First-principles data

When ordered W₀.₅Mo₀.₅O₃ (Cmm2, no. 35) (+1.5% uniaxial strain along [010]) is calculated with SevenNet-l3i5 (machine-learned potential), the energy relative to the unstrained cell is 1.190 meV/atom and the uniaxial stress, positive in tension is 1.745 GPa.
We ran EAM (force field) on Al₂Cu (C2/m, no. 12) (-1% biaxial strain in the (001) plane) and found that its energy relative to the unstrained cell is 2.990 meV/atom and its mean in-plane stress, positive in tension is -3.597 GPa.
When HfZr₂S₃Se₃ (P3m1, no. 156) (-3% uniaxial strain along [11-20]) is calculated with r²SCAN+D3(BJ), the energy relative to the unstrained cell is 9.200 meV/atom and the uniaxial stress, positive in tension is -4.130 GPa.
We ran MACE-MPA-0 (machine-learned potential) on zincblende HgSe (F4̄3m, no. 216) (+1.2% biaxial strain in the (111) plane) and found that its energy relative to the unstrained cell is 2.074 meV/atom and its mean in-plane stress, positive in tension is 0.889 GPa.
When Ti₂Ni₂GeSi₃ (Pm, no. 6) (+2% uniaxial strain along [100], other dimensions held) is calculated with MACE-MPA-0 (machine-learned potential), the energy relative to the unstrained cell is 3.404 meV/atom and the uniaxial stress, positive in tension is 3.830 GPa.
We ran CHGNet 0.3.0 (machine-learned potential) on MnCoPd₃Ni₃ (P4̄m2, no. 115) (-3% biaxial strain in the (001) plane, other dimensions held) and found that its energy relative to the unstrained cell is 24.84 meV/atom and its mean in-plane stress, positive in tension is -11.53 GPa.
We ran DFT (LDA) on H2CdO2 (Cm) (-1% uniaxial strain along [100]) and found that its energy relative to the unstrained cell is 0.141 meV/atom and its uniaxial stress, positive in tension is -0.359 GPa.
We ran PET-OMAD-S (machine-learned potential) on Zn₆S₅Te (Cm, no. 8) (+2% uniaxial strain along [100]) and found that its energy relative to the unstrained cell is 2.119 meV/atom and its uniaxial stress, positive in tension is 1.699 GPa.